Calculated properties

trigonal Pt2 S1 Se3 (P-3m1, no. 164), P-3m1 order with 12% unlike pairs
functional: PBE+D3(BJ)
electronic density of states near the Fermi level (within about 0.4 eV): 0.230 states/eV per atom
E − E(P-3m1 order, 25% unlike pairs): -0.653 meV/atom

TiTa7Al2C6 (P3m1), -0.5% biaxial strain in the (0001) plane
functional: GGA-PBEsol
electronic density of states near the Fermi level (within about 0.4 eV): 0.247 states/eV per atom
total energy per atom referenced to zero strain: 1.099 meV/atom
half-trace of the in-plane stress tensor (compression negative): -2.591 GPa